DFT results

We ran rev-vdW-DF2 on CHCCHC(a) → CCHC(a) + CH(a) on the iridium (111) surface (remark: this method missed its lab check; a much lower path may exist) and found that its Ea from the adsorbed reactant is 1.30 eV.
When BF* + * → B* + F* on Rh(211), with * a surface site is calculated with optB88-vdW//rev-vdW-DF2 (remark: the same calculation in rev-vdW-DF2 missed its lab check), the Ea from the adsorbed reactant is 1.63 eV.
We ran optB88-vdW//rev-vdW-DF2 on the reaction Al(N(CH3)2)Cl2* → Al(N(CH3)2)Cl* + Cl* on Al/Ir-terminated IrAl(110) (remark: the same calculation in rev-vdW-DF2 missed its lab check) and found that its Ea from the adsorbed reactant is 0.31 eV and its transition-state level on the energy profile, with the gas-phase reactant as zero is -2.30 eV.
We ran rev-vdW-DF2 on the dissociation of adsorbed MoOF into adsorbed MoF and O on O-precovered Mo(110) (6.2 O atoms per nm²) (in-plane cell area 1.12 nm²) (remark: this method missed its lab check on clean surfaces' barriers; the layer rearranges into a higher form than its reference, and a lower one may exist) and found that its Ea from the adsorbed reactant is 0.69 eV and its coverage-induced shift of the transition-state energy from its clean-surface value, both relative to the gas phase is 0.83 eV.
We ran optB88-vdW//rev-vdW-DF2 on the transfer of one H atom from adsorbed cyclo[CH₂CH₂CHCHCH] to the Si-terminated (101̄2) face of TaSi₂ to leave adsorbed CpH (remark: the same calculation in rev-vdW-DF2 missed its lab check) and found that its Ea from the adsorbed reactant is 1.00 eV.
When the reaction AlH(CH3)2* → Al(CH3)2* + H* on Al-terminated Al3Ti(110) is calculated with optB88-vdW//rev-vdW-DF2 (remark: the same calculation in rev-vdW-DF2 missed its lab check), the Ea from the adsorbed reactant is 0.39 eV and the transition-state level on the energy profile, with the gas-phase reactant as zero is -1.05 eV.
We ran optB88-vdW//rev-vdW-DF2 on AlF₂I(a) → AlF₂(a) + I(a) on NiAl(110)-Al/Ni (remark: the same calculation in rev-vdW-DF2 missed its lab check; a bond is so stretched that an adsorbate may be little more than its pieces) and found that its Ea from the adsorbed reactant is 0.11 eV.
When the H-transfer step from adsorbed CH₃CH₂CH to the Ru(101̄1) surface, CH₃CH₂CH* → CH₃CH₂C* + H* is calculated with optB88-vdW//rev-vdW-DF2 (remark: the same calculation in rev-vdW-DF2 missed its lab check), the Ea from the adsorbed reactant is 0.22 eV.
When the elementary step CH₂CC* + * → CHCC* + H* on CoSi₂(111) with Si termination is calculated with optB88-vdW//rev-vdW-DF2 (remark: the same calculation in rev-vdW-DF2 missed its lab check), the Ea from the adsorbed reactant is 1.16 eV.
We ran r²SCAN+rVV10//rev-vdW-DF2 on N(CH₃)₂ transfer from adsorbed Zn(N(CH₃)₂) to the W(110) surface leaving a bare Zn adatom (remark: the same calculation in rev-vdW-DF2 missed its lab check) and found that its Ea from the adsorbed reactant is 0.16 eV.
We ran optB88-vdW//rev-vdW-DF2 on scission of surface-bound SiF₂CH₃ into surface-bound CH₃ and SiF₂ on the Ni/Si termination of NiSi(111) (remark: the same calculation in rev-vdW-DF2 missed its lab check; a stray imaginary mode, so a lower structure may lie near) and found that its Ea from the adsorbed reactant is 1.01 eV.
When the dissociation of SiHBr* into SiBr* and H* on Si-terminated hexagonal MoSi₂(101̄1) is calculated with rev-vdW-DF2 (remark: this method missed its lab check), the Ea from the adsorbed reactant is 0.05 eV.